Compound; Symmetry; System; Method; Remark; Result
SrCu; P63/mmc, No. 194; Pt atom occupying a Cu lattice site (Pt_{Cu}) (site 2 of 2), 1 in 16; r2SCAN; -; N(E) within ~0.4 eV of EF 0.547 states/eV per atom
WMoSi4C6; P3m1, No. 156; neutral missing C atom (v_{C}) (site 2 of 6), 48-atom cell; r²SCAN+SOC; -; N(E) within ~0.4 eV of EF 0.309 states/eV per atom
CrTi2NbN4; R3m, No. 160; -; PBEsol; -; "N(E) within ~0.4 eV of EF 0.438 states/eV per atom; degree of spin polarisation around EF 2.16 %; largest single-site spin moment (m_max) 1.899 μB"
Pt6AuCu5; Immm, No. 71; -; r2SCAN; -; N(E) within ~0.4 eV of EF 0.959 states/eV per atom
Ti2C (dititanium carbide); I41/amd, No. 141; Au atom occupying a Ti lattice site (Au_{Ti}), 1 in 16; rev-vdW-DF2; -; N(E) within ~0.4 eV of EF 0.685 states/eV per atom
Sc2FePd; P4/mmm, No. 123; -; PBEsol; -; N(E) within ~0.4 eV of EF 0.511 states/eV per atom
Pd6Ag5Sn; P2/m, No. 10; neutral missing Pd atom (v_{Pd}) (next to 6 Ag, 4 Pd and 2 Sn), 24-atom cell; r2SCAN; -; N(E) within ~0.4 eV of EF 0.275 states/eV per atom
Sr2Pd3ZnAl2Ga2; I212121, No. 24; -; LDA; -; N(E) within ~0.4 eV of EF 0.535 states/eV per atom
Hf2Ti5N7; R-3m, No. 166; Pb atom occupying a Ti lattice site (Pb_{Ti}) (site 3 of 3), 20% Pb; LDA; -; N(E) within ~0.4 eV of EF 0.300 states/eV per atom
Nb2VO6; P42/mnm, No. 136; neutral missing O atom (Va_{O}) (site 2 of 2), 36-atom cell; r2SCAN; not the ground state; "N(E) within ~0.4 eV of EF 0.289 states/eV per atom; degree of spin polarisation around EF 45.37 %; total spin moment per cell 8.189 μB; largest single-site spin moment (m_max) 1.889 μB"
MgFe6P4; P-6m2; As substituting for P (6-fold site), 1 in 12; r2SCAN; -; N(E) within ~0.4 eV of EF 0.874 states/eV per atom
Ta2Ni3Zn; P63/mmc; -; r2SCAN; -; N(E) within ~0.4 eV of EF 1.027 states/eV per atom
V2Ni3PtSi6; Fmm2, No. 42; -; PBEsol; -; "N(E) within ~0.4 eV of EF 0.690 states/eV per atom; degree of spin polarisation around EF 9.92 %; largest single-site spin moment (m_max) 0.200 μB; ΔE_mix vs. P-4m2 VNi2Si3 and P-4m2 VPt2Si3 11.54 meV atom⁻¹"
Zr10IrSb5; C2, No. 5; -; BEEF-vdW; -; N(E) within ~0.4 eV of EF 0.829 states/eV per atom
MgPd4Sb; C2/m; neutral Sb-on-Pd antisite (next to 2 Mg, 7 Pd and 3 Sb), 36-atom cell; r2SCAN; -; N(E) within ~0.4 eV of EF 0.354 states/eV per atom
PtSTe; Pm, No. 6; Sb atom occupying a Te lattice site (Sb_{Te}) (site 1 of 4), 1 in 8; r²SCAN+SOC; -; N(E) within ~0.4 eV of EF 0.252 states/eV per atom